Formula  System  Theory  Remark  Result
amorphous SiO2 with 4.1 OH per nm²  reaction O-H* + O-SnMe3* → (O)2SnMe2* + CH4 (later ligand exchange; following O-H* + SnMe4 → O-SnMe3* + CH4; the grafted Sn is bonded to one O of the surface), 1.45 nm² cell  transition-state theory on HSE06-D3(BJ)//r2SCAN+rVV10  r2SCAN+rVV10 missed its lab check on barriers; may be largely strain; one patch of a glass that a learned potential made  log10 of the rate constant of crossing the barrier in s⁻¹ (100 °C) -7.8; log10 of the rate constant of crossing the barrier in s⁻¹ (200 °C) -3.8; log10 of the rate constant of crossing the barrier in s⁻¹ (300 °C) -1.2; log10 of the rate constant of crossing the barrier in s⁻¹ (400 °C) 0.6
otherwise H-covered Si(001)-2×1 with rebonded SB steps  reaction C2H4(g) → C2H4* (addition to dangling bonds; one C atom bonds to each site) at the two atoms of the upper terrace's last dimer (bare Si and bare Si), 4.73 nm² cell  transition-state theory on HSE06-D3(BJ)//r2SCAN+rVV10 with a ωB97M-V cluster correction  r2SCAN+rVV10 missed its lab check on barriers  log10 of the rate constant of crossing the barrier in s⁻¹ (from the adsorbed state, 800 °C) 11.9; log10 of the rate constant of crossing the barrier in s⁻¹ (from the adsorbed state, 1000 °C) 12.0